At the r²SCAN level, CoNiCuGe2 (space group Pmma) shows a compression modulus of 157 GPa.